Calculated properties

| crystal | system | method | remark | result |
|---|---|---|---|---|
| the gas-phase dissociative electron attachment e⁻ + Hf(SiCl3)Cl3 → Hf(SiCl3)Cl2⁻ + Cl | - | ωB97M-V//ωB97X-D3(BJ) | not checked against measurements | minimum energy thermochemically required for the reaction at 0 K 3.36 eV |
| non-crystalline Si₄O₅N₂ | one CO molecule, site of lowest insertion energy in one supercell, nearest atom of the unperturbed glass 2.86 Å from its center, tightest contact C–O 2.70 Å | r2SCAN+rVV10 | not checked against measurements; a learned potential made the glass; for the intact gas, which may also react with the glass | dissolution energy (referenced to the free gas, negative if favorable) -0.16 eV; zero-point energy correction to the solution energy 0.04 eV |